Calculated properties

L12 Ni3Ge (Pm-3m), Si substituting for Ge, 1 in 8
functional: DFT-HSE06
remark: doubtful: it includes the strain energy of another functional's geometry
energy of substitution: -0.60 eV

V11Pt (Immm), (001) surface, 12.4 Å film
functional: DFT-HSE06
N(E) within ~0.2 eV of E_F: 0.807 states/eV per atom